Simulation summary

r2SCAN+SOC gives V<sub>5</sub>Mo<sub>2</sub>(100) [C2/m] (9.0 Å film) (remark: doubtful: it includes the strain energy of another functional's geometry) a surface energy per unit area of 3.08 J/m^2.
optB88-vdW gives Hf<sub>5</sub>NbRu<sub>4</sub>(101) [P4/mmm] (12.6 Å film) (remark: doubtful: it includes the strain energy of another functional's geometry) a surface energy per unit area of 2.80 J/m^2.
PET-OMat-S (machine-learned potential) gives La<sub>6</sub>SbBi<sub>5</sub>(010) [C2/m] (13.9 Å film) a surface energy per unit area of 0.80 J/m^2.
r2SCAN+SOC predicts that the (110) surface of MgHfZrZn [P4mm] (6.5 Å film) has a surface energy per unit area of 1.57 J/m^2.
r²SCAN gives MnAgAl<sub>2</sub>(110) [P4/mmm] (9.8 Å film) a surface energy per unit area of 1.41 J/m^2.
PET-OMat-S+D3(BJ) (machine-learned potential) gives Na<sub>2</sub>SrCoO<sub>4</sub>(100) [I-4] (14.2 Å film) a surface energy per unit area of 0.94 J/m^2.
HISS+SOC predicts that the (110) surface of CsRb4Br5 [I4/mmm] (13.9 Å film) (remark: doubtful: it includes the strain energy of another functional's geometry) has a surface energy per unit area of 0.09 J/m^2.
r²SCAN gives TaMo<sub>8</sub>(110) [I4/mmm] (6.7 Å film) a surface energy per unit area of 3.14 J/m^2.
r²SCAN gives the (10-10) surface of Mg3Y3AgZn2 [P-62m] (19.4 Å film) a surface energy per unit area of 1.33 J/m^2.
PBEsol+D3(BJ) gives CdGa<sub>2</sub>GeO<sub>6</sub>(001) [C2/c] (7.9 Å film) (remark: doubtful: it includes the strain energy of another functional's geometry) a surface energy per unit area of 1.47 J/m^2.
GGA-PBEsol predicts that NiCuTe(110) [F-43m] (6.1 Å film) has a surface energy per unit area of 0.95 J/m^2.
PET-OMat-S (machine-learned potential) predicts that VIrCuGa(110) [F-43m] (14.7 Å film) has a surface energy per unit area of 1.57 J/m^2.
r²SCAN predicts that the (11-20) surface of W2RuNi2Si4 [P3m1] (5.9 Å film) has a surface energy per unit area of 1.98 J/m^2.
GGA-PBEsol gives Mg<sub>2</sub>PdAu<sub>8</sub>(110) [C2/m] (11.6 Å film) a surface energy per unit area of 1.36 J/m^2.
r²SCAN predicts that Sc<sub>2</sub>ZnAl(110) [P4/mmm] (9.3 Å film) has a surface energy per unit area of 1.44 J/m^2.
r²SCAN gives lead zirconate(010) [P2<sub>1</sub>/c] (11.1 Å film) a surface energy per unit area of 0.88 J/m^2.